Simulation summary

Compound  System  Functional  Remark  Thermochemical threshold at 0 K [eV]
the gas-phase dissociative ionization e⁻ + CoCp(CO)(NMe3) → Co(CO)(NMe3)⁺ + Cp + 2 e⁻  -  r2SCAN-D4//ωB97X-D3(BJ)  not checked against measurements; the double hybrid and the other functionals disagree; a ground state's spin is unsure  8.73
gas-phase dissociative ionization e⁻ + SiBr(NMe2)2 → SiBr(NMe2) + NMe2⁺ (rearranged) + 2 e⁻  -  PBE0-D3(BJ)//ωB97X-D3(BJ)  not checked against measurements  7.88
the gas-phase dissociative ionization e⁻ + Si(OMe)3(Me-amd) → Si(OMe)2(Me-amd)⁺ + OCH3 + 2 e⁻  Me-amd: N,N'-dimethylacetamidinato  ωB97M-V//ωB97X-D3(BJ)  not checked against measurements  8.96
dissociative electron attachment to gas-phase NbCl5(C2H4) yielding Cl⁻ and NbCl4(C2H4)  -  PBE0-D3(BJ)//ωB97X-D3(BJ)  not checked against measurements  -0.70
gas-phase dissociative ionization e⁻ + P(SMe)3 → P(SMe)2⁺ + SMe + 2 e⁻  -  B2GP-PLYP-D3(BJ)//ωB97X-D3(BJ)  not checked against measurements  9.27
dissociative ionization of gas-phase TiCl3(Me-amd) with the charge on the TiCl3 fragment, e⁻ + TiCl3(Me-amd) → TiCl3⁺ + Me-amd + 2 e⁻  Me-amd: N,N'-dimethylacetamidinato  r2SCAN-D4//ωB97X-D3(BJ)  not checked against measurements  12.30
gas-phase dissociative ionization e⁻ + Mg(EtCp)F → Mg(EtCp)⁺ + F + 2 e⁻  -  PBE0-D3(BJ)//ωB97X-D3(BJ)  not checked against measurements  12.31
the gas-phase dissociative ionization e⁻ + WO2(OtBu)2 → WO(OtBu)2⁺ + O + 2 e⁻  -  B2GP-PLYP-D3(BJ)//ωB97X-D3(BJ)  not checked against measurements  13.82
the gas-phase ion-pair formation e⁻ + MgCl(NiPr2) → Mg(NiPr2)⁺ (rearranged) + Cl⁻ + e⁻  -  B2GP-PLYP-D3(BJ)//ωB97X-D3(BJ)  not checked against measurements  7.82
gas-phase dissociative electron attachment e⁻ + SeCl(OtBu) → SeCl + OtBu⁻  -  CCSD(T)//ωB97X-D3(BJ)  not checked against measurements  0.61
gas-phase dissociative ionization e⁻ + P(OH)(OiPr)2 → P(OH)(OiPr)⁺ + OiPr + 2 e⁻  -  B2GP-PLYP-D3(BJ)//ωB97X-D3(BJ)  not checked against measurements  10.47
gas-phase dissociative electron attachment e⁻ + LaH(OiPr)2 → La(OiPr)2 + H⁻  -  r2SCAN-D4//ωB97X-D3(BJ)  not checked against measurements  1.98